crystal & symmetry & theory & remark & bulk modulus B [GPa] \\
\hline
Ag2Ge4Sb5As & Cm & DFT (PBEsol) & - & 54 \\
MgAl3O & Pm-3m & MACE-MPA-0 (machine-learned potential) & doubtful: the cell is unstable against strain in DFT & 241 \\
BeAg2I4 & I-42m & DFT (PBEsol) & - & 18 \\
MgCuInTeS2 & Cm & DFT (PBEsol) & - & 59 \\
KIrSe2 & R3m & DFT (PBEsol) & - & 62 \\
CuPdAg4 & C2/m & DFT (PBEsol) & - & 137 \\
TiNbAl & Imm2 & DFT (PBEsol) & - & 141 \\
MgScCu2 & Fm-3m & r2SCAN meta-GGA & - & 88 \\
Hg4S2SeTe & I-42m & MACE-MPA-0 (machine-learned potential) & - & 41 \\
ScBiSb2Se2Te4 & Pm & rVV10 & - & 32 \\
Cr4Se5S3 & Cm & rVV10 & - & 48 \\
Sn2GeSi & Pmm2 & DFT (PBEsol) & - & 56 \\